Simulation summary

When the gas-phase dissociation MoH(CO)3 → Mo(CO)3 + H is calculated with CCSD(T)//ωB97X-D3(BJ) (remark: not checked against measurements), the energy required to break the bond at T = 0 K is 1.66 eV.
When the gas-phase dissociation TaEtCl4 → TaEtCl3 + Cl is calculated with r2SCAN-D4//ωB97X-D3(BJ) (remark: not checked against measurements), the energy required to break the bond at T = 0 K is 3.98 eV.
When the gas-phase dissociation Ir(MeCp)(CO) → Ir(MeCp) + CO is calculated with r2SCAN-D4//ωB97X-D3(BJ) (remark: not checked against measurements; a ground state's spin is unsure), the energy required to break the bond at T = 0 K is 3.35 eV.
We ran r2SCAN-D4//ωB97X-D3(BJ) on cleavage of the ZrCl3–F bond in gas-phase ZrFCl3 (remark: not checked against measurements) and found that its energy required to break the bond at T = 0 K is 6.53 eV.